Task: estimate the PBEsol on HSE06 geometries result for an Al-site vacancy complexed with a Mg-on-Al substitution in sapphire (Al2O3) (charge -1, spin 1/2, about C1 symmetry, nucleus: Al with 6 O at 1.82 to 2.03 Å, 1.86 Å from the atom with the most spin) (remark: the ground state is unsure; the isotropic part lacks core polarization).
Answer: a_iso(²⁷Al) -15.1 MHz and b(²⁷Al) = (A∥ − A_iso)/2 0.91 MHz

Q: What does PBEsol on HSE06 geometries give for an Al-site vacancy complexed with an O-on-N substitution in AlN (charge +1, spin 3/2, about Cs symmetry, nucleus: Al with 4 N at 1.87 to 1.89 Å, 1.89 Å from the atom with the most spin, mean of 2 alike) (remark: a state with opposed spins is lower; the ground state is unsure; the isotropic part lacks core polarization)?
A: The a_iso(²⁷Al) is -8.18 MHz and the b(²⁷Al) = (A∥ − A_iso)/2 is 0.26 MHz.